Compound  Space group  System  Functional  Remark  Transverse orbital magnetoresistance Δρ/ρ at Bλ = 100 T nm (averaged over three axes) [%]  Transverse orbital magnetoresistance Δρ/ρ at Bλ = 1000 T nm (averaged over three axes) [%]  Orbital Δρ/ρ (B ∥ I, three-axis average, Bℓ = 100 T nm) [%]  Orbital Δρ/ρ (B ∥ I, three-axis average, Bℓ = 1000 T nm) [%]
safflorite (cobalt diarsenide)  Pnnm  DFT-r2SCAN optimised structure, c$_0$ < a$_0$ < b$_0$  PBEsol + Boltzmann transport with a constant mean free path  not checked against measurements  0.34  15  0.22  12
filled skutterudite Co$_4$Sb$_{12}$Sn  -  at the r2SCAN equilibrium geometry  PBEsol + Boltzmann transport with a constant mean free path  not checked against measurements  4.3  72  2.0  20